Simulation summary

Calculations on TlBiSe2 (R-3m, #166) (temperature: 600, bands: hse06, carriers: electrons, doping: 19) with phonons at Γ and the response to a field (r²SCAN+rVV10) yield a static permittivity, as AMSET was given it of 84.9 and a polar phonon's effective energy of 17 meV.
Calculations on ordered Cs0.5K0.5InSb4 (P2, #3) (temperature: 600, carriers: electrons, doping: 19) with phonons at Γ and the response to a field (r²SCAN+rVV10) yield a static permittivity, as AMSET was given it of 13.6 and a polar phonon's effective energy of 11 meV.
Calculations on AgAlGeTe4 (I-4, #82) (temperature: 600, bands: hse06, carriers: holes, doping: 19) with phonons at Γ and the response to a field (r²SCAN+rVV10) yield a static permittivity, as AMSET was given it of 12.3 and a polar phonon's effective energy of 21 meV.
With phonons at Γ and the response to a field (r²SCAN), we obtain for AgScTe2 (P6_3mc, #186) (temperature: 900, bands: hse06, carriers: holes, doping: 19) a static permittivity, as AMSET was given it of 17.9 and a polar phonon's effective energy of 26 meV.